Simulation summary

| compound | symmetry | system | theory | remark | result |
|---|---|---|---|---|---|
| Ti2Fe7Al2Si | Immm | - | r²SCAN | - | formation enthalpy -0.25 eV per atom |
| BaLa4O6 | Cmcm | - | r²SCAN | - | D_calc 6.65 g/cc; energy above the convex hull of competing phases 106 meV atom⁻¹; atomization energy per atom 6.41 eV per atom; total DOS at the Fermi energy 0.23 per eV per atom |
| PoO2 | P42/mmc | start: HSE06 | G0W0 from HSE06 with spin-orbit coupling | - | energy margin of the topological classification (G0W0) 0.07 eV; E_inv (G0W0, negative for inverted bands) 0.07 eV |
| Ag3CuZnBeSi2Se7S | P1 | - | r²SCAN | - | net magnetization 0.00 μB per atom |
| LuNiAs | F-43m | - | HSE06 | - | calculated direct gap E_g^dir 1.43 eV |
| NaDy2TaO6 | R3 | - | r2SCAN+rVV10 | 4f moments left out | net magnetization 0.00 μB per atom |
| K8TaMo7O24 | P4/mmm | - | r²SCAN | - | modulus of rigidity 130 GPa; Young's modulus E 323 GPa |
| CsCuPSe3 | P2_1/c | - | r²SCAN | - | V/N 29.1 Å³/atom |
| keatite silicon dioxide | - | - | G0W0 from r2SCAN | - | calculated lowest direct energy gap at the G0W0 level including spin–orbit interaction 9.60 eV; calculated difference between the direct and fundamental band gaps (G0W0+SOC) 0.04 eV |
| Tc7C | R-3 | spin-orbit: if heavy | r2SCAN with the coupling to phonons | - | linear specific heat coefficient γ_el (r2SCAN, incl. any SOC correction) 45.73 mJ/(mol K²) |
| PbAl6P6Se2S24 | P1 | (001) surface | r2SCAN+rVV10 | - | specific surface energy 0.14 J m-2 |
| IrSi3As3 | Cmc2_1 | - | r²SCAN | - | compression modulus 115 GPa |